TaSi$_4$C$_5$ (space group #44)
functional: GFN1-xTB (tight binding)
density of states N(E) averaged over approximately E$_F$ ± 0.2 eV: 0.413 states/eV per atom

SnTe$_2$ (space group #186)
functional: r²SCAN+D3(BJ)
remark: doubtful
density of states N(E) averaged over approximately E$_F$ ± 0.2 eV: 0.320 states/eV per atom